DFT results

Task: estimate the r2SCAN with a full core hole result for the O atom (of those within 4 Å) whose 1s level changes most at an O vacancy (charge 0) in low-density amorphous InGaZnO4 (4.75 g/cm³) (remark: such values missed their lab check; a learned potential made the glass; some sites aren't minima in HSE06; some sites include a lasting rearrangement of the glass).
Answer: O K-edge XAS onset energy averaged over the 6 sites coordinated by 1 In, 1 Ga and 1 Zn (at a cross section of 0.25 Mb, broadened by 1 eV, aligned to the experimental ZnO peak) 531.13 eV, 32-site mean of the normalised first moment M1/M0 of the O K-edge XAS (528–548 eV integration window, 1 eV broadening, calibrated against the measured ZnO peak) 538.41 eV, O K-edge XANES centroid energy (min. of 32 sites, range 528–548 eV, broadening 1 eV, calibrated to the expt. ZnO peak) 538.08 eV, highest O K-edge XAS centroid among 32 sites (528–548 eV window, 1 eV broadening, aligned to the experimental peak of ZnO) 539.02 eV, site-to-site variation (1σ) in the O K-edge XAS centroid energy across 32 sites 0.20 eV and center of gravity of the O K-edge absorption between 528 and 548 eV, averaged over the 5 sites with 2 In and 1 Ga nearest neighbors (1 eV broadening, calibrated against the experimental ZnO peak) 538.53 eV